First-principles data

TlCrTiCl₆ (space group C2/c) | r2SCAN+U+rVV10 | onset of opposite-spin states below the top of the valence band: 1.68 eV | energy separation between the spin-up and spin-down conduction band minima: 0.62 eV
TlSn2VBr8 (space group P-1) | r2SCAN+U+rVV10 | onset of opposite-spin states below the top of the valence band: 0.08 eV | energy separation between the spin-up and spin-down conduction band minima: 1.29 eV
CdIrF₆ (space group R3̄) | r2SCAN meta-GGA | onset of opposite-spin states below the top of the valence band: 0.29 eV | energy separation between the spin-up and spin-down conduction band minima: 2.18 eV
RbSrTiBr₆ (space group Cc) | r2SCAN+U+rVV10 | onset of opposite-spin states below the top of the valence band: 1.07 eV | energy separation between the spin-up and spin-down conduction band minima: 0.67 eV
LaMg2CrN4 (space group Pmn21) | r2SCAN meta-GGA | onset of opposite-spin states below the top of the valence band: 1.58 eV | energy separation between the spin-up and spin-down conduction band minima: 0.79 eV
Rb₂EuCl₅ (space group Pnma) | r2SCAN+rVV10 | onset of opposite-spin states below the top of the valence band: 0.12 eV | energy separation between the spin-up and spin-down conduction band minima: 4.11 eV
CsRb₂EuF₆ (space group C2/m) | r2SCAN meta-GGA | onset of opposite-spin states below the top of the valence band: 1.87 eV | energy separation between the spin-up and spin-down conduction band minima: 3.73 eV
double perovskite NiMnSc₂O₆ | r2SCAN+U | onset of opposite-spin states below the top of the valence band: 0.51 eV | energy separation between the spin-up and spin-down conduction band minima: 0.65 eV
EuScSi₂O₇ (space group C2) | r2SCAN meta-GGA | onset of opposite-spin states below the top of the valence band: 0.40 eV | energy separation between the spin-up and spin-down conduction band minima: 3.85 eV
InPuBr₄ (space group C2/c) | r2SCAN+U | onset of opposite-spin states below the top of the valence band: 0.13 eV | energy separation between the spin-up and spin-down conduction band minima: 1.71 eV
AmSiF₇ (space group P2₁) | r2SCAN meta-GGA | onset of opposite-spin states below the top of the valence band: 3.24 eV | energy separation between the spin-up and spin-down conduction band minima: 2.61 eV
RbNiFeF₆ (space group P312) | r2SCAN+U | onset of opposite-spin states below the top of the valence band: 0.16 eV | energy separation between the spin-up and spin-down conduction band minima: 2.00 eV